Calculated properties

Task: estimate the rev-vdW-DF2 result for the Al(C2H5)2–Cl bond-breaking step Al(C2H5)2Cl* → Al(C2H5)2* + Cl* on Al-terminated D023-ZrAl3(110) (remark: a reactant or product has no intact minimum).
Answer: aluminum-chlorine distance in the activated complex (bond being broken) 3.13 Å, ν‡ (magnitude of the imaginary frequency, fixed slab) 59 1/cm, q_ads(TS), net Bader charge -1.30 e and ZPE correction to E_a,fwd -0.01 eV